Computed values

Our DFT code (LDA) predicts that TiN/HfO2/SiO2 (t_HfO2 = 2.5 nm, t_SiO2 = 0.4 nm, O plane with 3 N) has a gate-source threshold voltage of 0.0462 V, a log10 of the gate leakage current density of -4.11 A/cm², an effective work function (EWF) of 4.25 eV and a work of separation of 7.79 J/m^2.
Our DFT code (PBE) predicts that TiC on 1.8 nm HfO2 and 0.7 nm SiO2, oxygen plane with 3 N has a gate-source threshold voltage of -0.197 V, an effective work function (EWF) of 4.01 eV and a work of separation of 6.82 J/m^2.
Our DFT code (LDA) gives the MoC/1.8 nm HfO2/0.4 nm SiO2 gate stack (cap plane: 1 Al, contact plane: 2 Ir) a gate-source threshold voltage of 0.419 V, a log10 of the gate leakage current density of -2.62 A/cm², a channel charge density of 5.58 10¹²/cm², an effective work function (EWF) of 4.61 eV and a work of separation of 3.63 J/m^2.
Our DFT code (LDA) gives the ZrN electrode on the HfO2/SiO2 bilayer (2.3 nm/0.7 nm) with 2 aluminum and 1 zirconium atoms at the cap plane, 3 O-plane and 4 contact-plane sites unoccupied, and 2 oxygen atom(s) at the second plane a gate-source threshold voltage of 0.388 V, a channel charge density of 4.16 10¹²/cm², an effective work function (EWF) of 4.60 eV and a work of separation of 6.72 J/m^2.
Our DFT code (PBE) gives HfN on 2.2 nm HfO2 and 0.5 nm SiO2, oxygen plane with 1 C and 2 N, second plane with 3 C and 1 vacant a gate-source threshold voltage of -0.256 V, a log10 of the gate leakage current density of -2.04 A/cm², a channel charge density of 17.3 10¹²/cm², an effective work function (EWF) of 3.94 eV and a work of separation of 8.05 J/m^2.
VASP (PBE) predicts that the NbN-gated HfO2/SiO2 bilayer (1.4 nm/0.8 nm) containing 1 cap-plane Al, 3 oxygen-plane N, 1 contact-plane Re, 3 contact-plane W and 4 second-plane C atoms has a gate-source threshold voltage of 0.437 V, a log10 of the gate leakage current density of -3.31 A/cm², a channel charge density of 3.75 10¹²/cm² and an effective work function (EWF) of 4.64 eV.
VASP (PBE) predicts that the WC electrode on the HfO2/SiO2 bilayer (1.4 nm/0.7 nm) with 3 N at the O plane and 1 Sc at the cap plane has a gate-source threshold voltage of 0.331 V, a log10 of the gate leakage current density of -2.20 A/cm² and an effective work function (EWF) of 4.53 eV.
Our DFT code (PBE) gives the TaC-gated stack (high-k: 1.8 nm HfO2, IL: 0.5 nm SiO2) incorporating 3 C (O plane) and 4 Hf (contact plane) a gate-source threshold voltage of 0.350 V, a log10 of the gate leakage current density of -2.91 A/cm², a channel charge density of 6.31 10¹²/cm², an effective work function (EWF) of 4.54 eV and a work of separation of 8.32 J/m^2.
Our DFT code (PBE) predicts that the VN electrode on the HfO2/SiO2 bilayer (2.1 nm/0.7 nm) with 2 aluminum and 1 zirconium atoms at the cap plane, 3 O-plane and 4 contact-plane sites unoccupied, and 1 oxygen atom(s) at the second plane has a gate-source threshold voltage of 0.435 V, a log10 of the gate leakage current density of -5.98 A/cm², a channel charge density of 3.62 10¹²/cm², an effective work function (EWF) of 4.64 eV and a work of separation of 6.03 J/m^2.